Calculated properties

## Sr₃Ti₂VO₈ (P3̄m1)
r2SCAN+U results
Bader volume averaged over Sr sites: 17.1 Å³
Bader volume averaged over Ti sites: 8.0 Å³
Bader volume averaged over V sites: 9.3 Å³
Bader volume averaged over O sites: 15.2 Å³

## Ba₂In₂As₂P (C2/m)
r2SCAN+rVV10 results
Bader volume averaged over Ba sites: 28.1 Å³
Bader volume averaged over In sites: 26.2 Å³
Bader volume averaged over As sites: 36.6 Å³
Bader volume averaged over P sites: 32.6 Å³

## CaNiZn11 (C2/m)
DFT (r2SCAN) results
Bader volume averaged over Ca sites: 13.3 Å³
Bader volume averaged over Ni sites: 14.0 Å³
Bader volume averaged over Zn sites: 15.1 Å³

## KMgAuTe₂ (Cmme)
r2SCAN+rVV10 results
Bader volume averaged over K sites: 24.3 Å³
Bader volume averaged over Mg sites: 7.2 Å³
Bader volume averaged over Au sites: 30.8 Å³
Bader volume averaged over Te sites: 49.1 Å³

## Sc₉Ni₅Ge₈ (Immm)
DFT (r2SCAN) results
Bader volume averaged over Sc sites: 12.0 Å³
Bader volume averaged over Ni sites: 15.8 Å³
Bader volume averaged over Ge sites: 23.0 Å³

## Ca₂ZnAl (Amm2)
DFT (r2SCAN) results
Bader volume averaged over Ca sites: 16.7 Å³
Bader volume averaged over Zn sites: 36.7 Å³
Bader volume averaged over Al sites: 36.6 Å³

## Y₆Pt₁₃Ga₄ (Im3̄m)
DFT (r2SCAN) results
Bader volume averaged over Y sites: 14.5 Å³
Bader volume averaged over Pt sites: 22.2 Å³
Bader volume averaged over Ga sites: 13.3 Å³

## HfReSi (P6̄2m)
DFT (r2SCAN) results
Bader volume averaged over Hf sites: 12.4 Å³
Bader volume averaged over Re sites: 19.7 Å³
Bader volume averaged over Si sites: 14.9 Å³

## Pd₈AuZn₂ (C2/m)
DFT (r2SCAN) results
Bader volume averaged over Pd sites: 15.5 Å³
Bader volume averaged over Au sites: 17.4 Å³
Bader volume averaged over Zn sites: 11.0 Å³

## C2H7O8PSr (P21/c)
r2SCAN+rVV10 results
Bader volume averaged over Sr sites: 16.2 Å³
Bader volume averaged over H sites: 2.3 Å³
Bader volume averaged over C sites: 6.5 Å³
Bader volume averaged over P sites: 3.5 Å³
Bader volume averaged over O sites: 15.8 Å³

## AgAuP₄ (Cmmm)
DFT (r2SCAN) results
Bader volume averaged over Ag sites: 21.2 Å³
Bader volume averaged over Au sites: 21.9 Å³
Bader volume averaged over P sites: 18.7 Å³

## (S₈)₃(AsBr₃) (R3m)
r2SCAN+rVV10 results
Bader volume averaged over As sites: 21.1 Å³
Bader volume averaged over S sites: 25.1 Å³
Bader volume averaged over Br sites: 37.7 Å³

## SrIrAs (P213)
DFT (r2SCAN) results
Bader volume averaged over Sr sites: 19.4 Å³
Bader volume averaged over Ir sites: 28.1 Å³
Bader volume averaged over As sites: 22.4 Å³

## Mn₃RhPt₁₂ (P4/mmm)
DFT (r2SCAN) results
Bader volume averaged over Mn sites: 9.5 Å³
Bader volume averaged over Rh sites: 13.4 Å³
Bader volume averaged over Pt sites: 16.5 Å³

## Ge₂P₂S₆ (P2₁/c)
DFT (r2SCAN) results
Bader volume averaged over Ge sites: 20.5 Å³
Bader volume averaged over P sites: 11.3 Å³
Bader volume averaged over S sites: 28.0 Å³

## Zr6CrSi2 (P-62m)
DFT (r2SCAN) results
Bader volume averaged over Zr sites: 17.5 Å³
Bader volume averaged over Cr sites: 22.7 Å³
Bader volume averaged over Si sites: 25.9 Å³

## Rb₄U₃Se₁₀ (I4/mmm)
r2SCAN+rVV10 results
Bader volume averaged over Rb sites: 29.9 Å³
Bader volume averaged over U sites: 19.3 Å³
Bader volume averaged over Se sites: 38.6 Å³

## Bi₂SbS₄I (C2/m)
r2SCAN+rVV10 results
Bader volume averaged over Bi sites: 22.8 Å³
Bader volume averaged over Sb sites: 20.1 Å³
Bader volume averaged over S sites: 26.6 Å³
Bader volume averaged over I sites: 39.5 Å³

## Y₂Pt₉Sn (P4/mmm)
DFT (r2SCAN) results
Bader volume averaged over Y sites: 12.1 Å³
Bader volume averaged over Pt sites: 18.3 Å³
Bader volume averaged over Sn sites: 13.6 Å³

## Bi9Sb (Cm)
r2SCAN+rVV10 results
Bader volume averaged over Bi sites: 35.2 Å³
Bader volume averaged over Sb sites: 34.7 Å³

## Zr₂Ta₄Zn₃C₃ (C2/c)
DFT (r2SCAN) results
Bader volume averaged over Zr sites: 14.7 Å³
Bader volume averaged over Ta sites: 14.4 Å³
Bader volume averaged over Zn sites: 18.6 Å³
Bader volume averaged over C sites: 11.8 Å³

## Ag₃ZnIn₂ (C2/c)
DFT (r2SCAN) results
Bader volume averaged over Ag sites: 19.5 Å³
Bader volume averaged over Zn sites: 15.2 Å³
Bader volume averaged over In sites: 20.2 Å³

## LaCuAl₃ (I4̄m2)
DFT (r2SCAN) results
Bader volume averaged over La sites: 23.2 Å³
Bader volume averaged over Cu sites: 21.0 Å³
Bader volume averaged over Al sites: 18.5 Å³

## Zr4AuC2P (P-6m2)
DFT (r2SCAN) results
Bader volume averaged over Zr sites: 13.0 Å³
Bader volume averaged over Au sites: 27.0 Å³
Bader volume averaged over C sites: 15.3 Å³
Bader volume averaged over P sites: 21.8 Å³

## BaCaPd₂Zn₂ (P3̄m1)
DFT (r2SCAN) results
Bader volume averaged over Ba sites: 28.8 Å³
Bader volume averaged over Ca sites: 13.6 Å³
Bader volume averaged over Pd sites: 28.9 Å³
Bader volume averaged over Zn sites: 20.6 Å³

## Y₅IrAu₂ (Pbam)
DFT (r2SCAN) results
Bader volume averaged over Y sites: 17.4 Å³
Bader volume averaged over Ir sites: 39.8 Å³
Bader volume averaged over Au sites: 37.7 Å³

## B1 NbC
DFT (r2SCAN) results
Bader volume averaged over Nb sites: 10.8 Å³
Bader volume averaged over C sites: 11.7 Å³

## CaAu₂Ga (P6₃/mmc)
DFT (r2SCAN) results
Bader volume averaged over Ca sites: 13.1 Å³
Bader volume averaged over Au sites: 25.8 Å³
Bader volume averaged over Ga sites: 17.5 Å³

## Th₂Ag (I4/mcm)
DFT (r2SCAN) results
Bader volume averaged over Th sites: 30.1 Å³
Bader volume averaged over Ag sites: 23.8 Å³

## Sr₂Rh₃Si (R3̄m)
DFT (r2SCAN) results
Bader volume averaged over Sr sites: 16.3 Å³
Bader volume averaged over Rh sites: 20.7 Å³
Bader volume averaged over Si sites: 16.4 Å³

## Cu₃Au₁₂Zn (P4/mmm)
DFT (r2SCAN) results
Bader volume averaged over Cu sites: 11.5 Å³
Bader volume averaged over Au sites: 17.8 Å³
Bader volume averaged over Zn sites: 11.4 Å³

## Sr₂YUS₆ (P2₁/c)
r2SCAN+rVV10 results
Bader volume averaged over Sr sites: 19.2 Å³
Bader volume averaged over Y sites: 14.3 Å³
Bader volume averaged over U sites: 18.1 Å³
Bader volume averaged over S sites: 30.9 Å³